Simulation summary

Q: What does PBEsol give for monoclinic MnFe$_{4}$Pt$_{3}$ (space group Pm)?
A: The E$_{form}$ is -0.11 eV per atom.